Computed values

compound, symmetry, case, method, remark, minimum C–O interatomic distance in charge state +6 [angstrom], "C off-site displacement, q = +6 [angstrom]", minimum C–O interatomic distance in charge state +4 [angstrom], "C off-site displacement, q = +4 [angstrom]"
ZrSiO4, I41/amd, C on O's site, r2SCAN meta-GGA, this charge state isn't settled, 1.22, 1.97, 1.14, 0.99